Computed values

Q: What does ωB97M-V//r²SCAN+rVV10 give for the reaction Ru(chd)(CO)3 → Ru(chd)(CO)2* + CO (Ru(chd)(CO)3 = tricarbonyl(1,3-cyclohexadiene)ruthenium) on a-SiO2 (4.1 OH/nm²) (1.45 nm² surface unit cell) (remark: r2SCAN+rVV10 missed its lab check on barriers; a lower path may exist; one patch of a glass that a learned potential made; the slab has a lower form)?
A: The energy barrier with respect to the adsorbed state is 1.55 eV and the apparent activation energy relative to the separated reactants is 0.59 eV.

Q: What does HISS give for interstitial H in amorphous In-Ga oxide (In:Ga = 3:1) (mean over sites) (remark: a learned potential made the glass; leaves out levels buried in the valence band, so may be too shallow; some of its traps are shallow in r2SCAN, and may ionise in a larger cell)?
A: The occupied H single-particle level referenced to the conduction band edge, charge -1 is -2.48 eV.

Task: estimate the r²SCAN result for the Al_Zr–H_i center in baddeleyite (zirconium oxide) (charge state 0, C1 symmetry).
Answer: d(H–O) at the defect (72-atom host supercell, 1 k-point) 0.971 Å, r(H···O) (defect H to nearest acceptor it faces, 72-site cell, 1×1×1 k-mesh) 2.128 Å, average distance between the defect Al and its 3 neighbouring O atoms in a supercell of 72 lattice sites sampled at a single k-point 1.908 Å and net μ_spin 0 Bohr magnetons

Task: estimate the ωB97M-V//ωB97X-D3(BJ) result for the gas-phase dissociation ScH(NHMe)2⁻ → Sc(NHMe)2 + H⁻ (remark: not checked against measurements).
Answer: dissociation energy at 0 K 2.63 eV

Task: estimate the HSE06 on r²SCAN geometries result for GaAs (space group F-43m) doped with Ge to 1.4×10²¹ cm⁻³ (6.25% substitution of As) (periodically repeated neutral dopants, lattice constants fixed at the undoped r2SCAN values, no SOC) (remark: not checked against measurements).
Answer: Fermi energy below the valence band edge for jellium doping of the pure host to the same hole density 0.358 eV

Q: What does HSE06 on r²SCAN geometries give for an In atom (bonded to 6 O; to 5 O without the defect; 2.67 Å from the defect) at interstitial H (charge -1; as a hydroxyl; nearest metals In at 2.6 Å, In at 2.6 Å, Zn at 2.7 Å, In at 2.7 Å and In at 2.9 Å) in amorphous indium-zinc oxide (1:1 In:Zn) (remark: such values missed their lab check, which had only other elements; a learned potential made the glass; it may ionize in a larger cell; metals trap two of the electrons, and in HSE06 such forms are almost never as stable as charge +1)?
A: The ¹¹⁵In C_Q is -307 MHz.

Q: What does r²SCAN+rVV10//rev-vdW-DF2 give for the reaction Cu(acac)2(g) + 4 Al(C2H5)3(g) → CuAl2(s) + 2 Al(C2H5)2(acac)(g) + 8 C2H4(g) + 4 H2(g) (acac: acetylacetonate) (remark: this method missed its lab check, putting depositions too far uphill)?
A: The reaction energy (electronic) is 2.14 eV, the Gibbs reaction energy at 200 °C, all gases at 1 bar each is -4.19 eV, the Gibbs reaction energy at 300 °C, all gases at 1 bar each is -5.29 eV and the Gibbs reaction energy at 400 °C, all gases at 1 bar each is -6.38 eV.

Task: estimate the ωB97M-V/SMD//B3LYP-D4 with no outer waters result for [Si(C9H6NO)(OH)3](aq) (trigonal bipyramidal, singlet, ligand bound by 1 phenolic O and 1 ring N; ligand, in any protonation state: 8-hydroxyquinolinate).
Answer: Wiberg bond order from Si to the ligand's phenolic O 0.59, Wiberg bond order between silicon and the coordinated ring nitrogen 0.38, minimum silicon–hydroxide Wiberg bond index 0.65 and max. WBI(Si–OH) 0.71

Q: What does r²SCAN+rVV10 give for a shorted SrVO3(001)/BaTiO3(001)/SrVO3(001) MFM stack (tetragonal P4mm ferroelectric, SrO electrode termination) (17 cation planes thick, ending in TiO2, cubic perovskite SrVO3 strained to fit the film, abrupt single-domain model, planes counted from the interface that the polarization points away from) (remark: not checked against measurements)?
A: The layer-resolved out-of-plane cation–anion polar shift (cation layer 1) is 0.13 Å, the layer-resolved out-of-plane cation–anion polar shift (cation layer 2) is 0.09 Å, the layer-resolved out-of-plane cation–anion polar shift (cation layer 3) is 0.11 Å, the layer-resolved out-of-plane cation–anion polar shift (cation layer 4) is 0.09 Å, the layer-resolved out-of-plane cation–anion polar shift (cation layer 5) is 0.11 Å and the layer-resolved out-of-plane cation–anion polar shift (cation layer 6) is 0.09 Å.

Q: What does PBEsol give for V_Ru-mediated Nb_Ru diffusion in hcp elemental ruthenium (path: the lowest for long-range travel)?
A: The migration barrier E_m is 2.51 eV.

Task: estimate the ωB97X-D3(BJ) result for the transition state for the gas-phase ligand-exchange reaction InF3 + BH3 → InHF2 + BH2F (2-step reaction in the singlet state, step 2).
Answer: In–F distance (bond broken in the reaction) 2.35 Å, indium-fluorine bond order from Mayer analysis for the bond that the reaction breaks 0.17, B–H distance (bond broken in the reaction) 1.71 Å, boron-hydrogen bond order from Mayer analysis for the bond that the reaction breaks 0.30, r_In–H (bond formed during the reaction) 1.75 Å and MBO of the In–H bond that forms in the reaction 0.66

Task: estimate the harmonic transition-state theory on r²SCAN+rVV10//rev-vdW-DF2 result for the reaction Ni(CH3N(CH2)CH2CH2N(CH3)CH3)Cl2* → NiCl2* + CH3N(CH2)CH2CH2N(CH3)CH3* on Ni/Si-terminated NiSi(111) (remark: the same calculation in rev-vdW-DF2 missed its lab check on barriers; the barrier may be far too high, as the path may not begin at the reactant's lowest pose; no saddle, as the path falls straight to the products).
Answer: log10 k_fwd (s⁻¹) at 200 °C 7.9, log10 k_fwd (s⁻¹) at 300 °C 8.7, log10 k_fwd (s⁻¹) at 400 °C 9.2 and log10 of the site-normalized backward rate constant in s⁻¹ at unit coverages, 300 °C 6.3

Q: What does RPBE on rescaled r²SCAN geometries give for a C_i center in platinum dialuminide (PtAl2) [#225] (most favorable site, C coordination: 1 Pt + 4 Al, host Pt off-lattice, referenced to CH4 with H2 as product) (remark: not checked against measurements; a lower, broken-up form of the interstitial isn't counted)?
A: The solution energy E_sol excluding zero-point energy is 4.05 eV and the solution energy with zero-point vibrational energy (ZPVE) evaluated at the r2SCAN level is 3.51 eV.

Task: estimate the r²SCAN result for amorphous Ti47N33O20 (without spin, neighbours within 0.45 Å of the summed covalent radii) (remark: a learned potential made the glass).
Answer: mean number of Ti neighbours of N 5.10, mean number of Ti neighbours of O 4.06, mean number of N neighbours of Ti 3.64, mean number of O neighbours of Ti 1.74 and N_Ti-Ti (mean coordination number) 9.40

Q: What does PBEsol give for the band of the O-H stretch of weakly hydrogen-bonded OH bonded to two Al (one mode per cell) at the reacting site after the step O-H* + HfI4 → O-HfI3* + HI on hydroxylated α-Al2O3(0001) with a bridging OH density of 15.3 nm⁻² (1.4 nm² supercell) (remark: the product may have lower forms)?
A: The average length of the bonds undergoing the stretching vibration is 0.975 Å.

Q: What does LDA give for a parallel bilayer of SnSe2 on HfSe2 in AbC BcA stacking (sites lettered from the bottom, anions in capitals, strained to a common lattice) (remark: not checked against measurements)?
A: The ΔE_stack vs. AbC AbC is 27.20 meV per unit cell, the vertical separation between the closest atomic planes of neighboring layers is 2.986 Å, the electrostatic potential step Δφ across the slab (vacuum above minus below) is -128.6 mV, the interlayer shear phonon frequency with the layers treated as rigid is 10.7 cm^-1 and the rigid-layer LBM frequency is 28.1 cm^-1.